Simulation summary

formula & space group & case & method & remark & result \\
\hline
GaN & - & Ga-site Fe complexed with Ga-site Al, charge 0, spin 5/2, about C1 symmetry, nucleus: Ga with 4 N at 1.94 to 1.95 Å, 3.2 Å from the atom with the most spin, mean of 2 alike & r2SCAN on HSE06 geometries & the isotropic part lacks core polarization; in a test radical the isotropic part was over 25% off the all-electron value & ⁶⁹Ga isotropic hyperfine coupling 7.51 MHz; b(⁶⁹Ga) (axial hf term, A∥ = a + 2b) 1.00 MHz \\
AlN & - & Al-site Sc complexed with Al-site B, charge +1, spin 1/2, about Cs symmetry, nucleus: B with 3 N at 1.48 to 1.53 Å, part of the defect, 2.77 Å from the atom with the most spin & DD-PBE0 on HSE06 geometries & - & a$_{iso}$(¹¹B) 0.20 MHz; ¹¹B anisotropic hyperfine constant b (A∥ = a + 2b) 0.67 MHz; ¹¹B quadrupolar coupling constant C$_{Q}$ 3.64 MHz; N↑ − N↓ in the atom's Voronoi cell 0.001 electrons \\
N$_{3}$Nb$_{4}$ & I4/mmm & Si diffusion by exchange with a vacancy, on the Nb sublattice, in a pair with one Nb vacancy & r²SCAN & - & silicon Bader net charge in the minimum-energy state 0.48 e; m_Si, lowest-energy state 0 μB; ΔV$_{rel}$ (ground state) -3.6 Å^3; minimum Si-N distance in the ground state 1.82 Å \\
SiH$_{2}$OCH(CH$_{3}$)$_{2}$* → SiHOCH(CH$_{3}$)$_{2}$* + H* on the Si/Ti-terminated C54-TiSi$_{2}$(131) surface (lattice parameters a < b < c) & - & - & harmonic transition-state theory on RPBE//rev-vdW-DF2 & - & log10 of the forward rate constant in s⁻¹ at 200 °C 6.2; log10 of the forward rate constant in s⁻¹ at 300 °C 7.5; log10 of the forward rate constant in s⁻¹ at 400 °C 8.4; lg(k$_{rev}$/s⁻¹) at 300 °C, site-normalised, unit coverages 7.8 \\
isolated Na adatom on the fully condensed, siloxane-capped α-quartz SiO$_{2}$(0001) surface & - & - & transition-state theory on PBEsol & the same calculation in r2SCAN+rVV10 missed its lab check on barriers; the search for paths was incomplete; a saddle lies slightly off the traced path; the prefactor is assumed, and may be tenfold off; only a scale, as the barrier is under 3 kT & hop frequency per pathway in the easiest direction at 400 °C 9.9e+11 s⁻¹ \\
polar orthorhombic (Pca21) Hf$_{0.5}$Zr$_{0.5}$O$_{2}$ with Lu on 6.25% of the cation sites and compensating vacancies on 1.56% of the O sites & - & film constrained in plane to the (001) net of the polar phase, biaxially strained by -2%, own lowest-energy orientation, alloy modeled by one Hf$_{15}$Zr$_{15}$Lu$_{2}$O$_{63}$ SQS & LDA & not checked against measurements & shortest pseudocubic lattice parameter 4.907 Å; median of the three pseudocubic lattice parameters 5.097 Å; longest pseudocubic lattice parameter 5.226 Å \\
amorphous ternary oxide containing gallium and zinc in a mole ratio of 1 to 1 & - & O atom (bonded to 1 Ga and 3 Zn; 3.87 Å from the defect) at an O vacancy (charge 0; the missing O was bonded to 2 Ga and 1 Zn; nearest metals Ga at 1.4 Å, Zn at 1.9 Å, Ga at 2.0 Å, Ga at 3.3 Å and Ga at 3.4 Å) & r²SCAN & such values missed their lab check; a learned potential made the glass; the sign means little, as η is near 1 & C_Q(¹⁷O) -2.77 MHz; quadrupolar asymmetry parameter η$_{Q}$ 0.95 \\
Ge_Ti substitutional defect in amorphous Ti$_{38}$B$_{25}$N$_{37}$ & - & averaged over the different sites & RPBE on r2SCAN geometries & not checked against measurements; a learned potential made the glass; other atoms move most in some hops; some hops don't start from their lowest state; sites were chosen for an easy hop of the host's atom & activation barrier for a jump into an adjacent vacant Ti site 0.44 eV; ΔE$_{a}$ vs Ti self-diffusion, vacancy hop (barrier difference − binding) -0.84 eV \\
Si & - & substitutional Zn complexed with substitutional Bi, most stable configuration of each charge state & HSE & - & formation energy relative to the unstrained crystal at -1.5% hydrostatic volume strain, defect charge 0 158 meV; formation energy relative to the unstrained crystal at +1.5% hydrostatic volume strain, defect charge 0 -156 meV; ΔE$_{f}$ at -2% biaxial strain in the (001) plane, lowest-energy defect orientation, q = 0 184 meV; ΔE$_{f}$ at +2% biaxial strain in the (001) plane, lowest-energy defect orientation, q = 0 -329 meV; formation enthalpy change of the defect in charge state 0 with uniaxial loading along [110] to -1% strain, preferred orientation 23 meV; formation enthalpy change of the defect in charge state 0 with uniaxial loading along [110] to +1% strain, preferred orientation -96 meV \\
hexagonal La$_{2}$O$_{3}$ & P-3m1 & O self-interstitial complexed with La-site Zr, most stable configuration of each charge state & r²SCAN & not checked against measurements & transition level (+/−) above E$_{v}$ 1.13 eV; pressure coefficient of the (+1/-1) charge transition level with respect to the valence band edge 12 meV/GPa; pressure derivative of the (+1/-1) level depth below the conduction-band minimum -10 meV/GPa \\
AlSb & F-43m & interstitial Cu at the Sb core of the 30° Shockley partial, Burgers vector 1/6⟨112⟩, line along ⟨110⟩, glide plane (111), core structure: glide set, with its core atoms paired along the line, one defect per 17.5 Å of line & HSE06 on r2SCAN geometries & not checked against measurements & stable q (core site, E$_{F}$ − E$_{V}$ = E$_{g}$/2) -1 e; most stable charge state in the bulk with the Fermi level at mid-gap 1 e; charge transition level ε(+1/-1) in the bulk, relative to the VBM 1.24 eV \\
polar orthorhombic (Pca21) HfO$_{2}$ with Gd on 12.5% of the cation sites and compensating vacancies on 3.12% of the O sites & - & film constrained in plane to the (111) net of the polar phase, biaxially strained by -2%, own lowest-energy orientation, alloy modeled by one Hf$_{28}$Gd$_{4}$O$_{62}$ SQS & r²SCAN & not checked against measurements & shortest pseudocubic lattice parameter 5.067 Å; median of the three pseudocubic lattice parameters 5.105 Å; longest pseudocubic lattice parameter 5.224 Å \\
substitutional Mn at the Σ5(310)[001] symmetric tilt grain boundary in fcc Cu & - & one manganese atom for every 0.20 nm² of grain boundary, elongated normal to it at 0 K with transverse dimensions constrained, 40-site bicrystal of least width 3.6 Å, boundaries separated by 12 Å, strain based on the clean bicrystal's length, positive values tensile & RPBE & not fully relaxed & normal stress at 19.5% strain 9.7 GPa; normal stress at 21% strain 10.2 GPa \\
amorphous In-Zn oxide (In:Zn = 2:1) & - & hydroxyl's O at interstitial H (charge -1; with two electrons trapped on metals) & LAK ΔSCF on r2SCAN geometries & a learned potential made the glass; without the cell's charged background, about 0.2 eV higher per unit of positive charge; most sites may ionize in a larger cell; some sites aren't minima in HSE06; most sites include a lasting rearrangement of the glass; most sites are probably less stable than at charge +1 & O 1s core-level shift (CLS) from the mean O 1s binding energy of the defect-free film, averaged over the 3 sites with 1 In and 1 Zn nearest neighbours 0.99 eV; O 1s core-level shift (CLS) from the mean O 1s binding energy of the defect-free film, averaged over the 9 sites with 1 In and 2 Zn nearest neighbours 1.32 eV \\
hydroxylated monoclinic ZrO2(-111), with 4.5 bridging OH per nm² & - & W atom (bonded to 6 F, and to 2 O of the surface) of intact adsorbed WF6, coverage 0.75 per nm² & r2SCAN ΔSCF on r2SCAN+rVV10 geometries & not checked against measurements; a bond of the surface opens; less sure for a transition metal in a compound & W 4f7/2 BE shift, initial-state part (reference: W bonded to 6 F in gas-phase WF$_{6}$) -1.61 eV \\
(CH3)2NNH2* decomposition to CH3N(CH2)NH2* + H* over Ir(111) in the presence of coadsorbed ethylcyclopentadienyl (EtCp) at 1.9 nm⁻² & - & 1.61 nm² cell & harmonic transition-state theory on RPBE//rev-vdW-DF2 & any barrier to entering the layer is left out; may be too fast, as any rise to the separated fragments isn't counted & log10(reaction probability per collision from the gas) at 300 °C, site blocking by the layer ignored -10.9 \\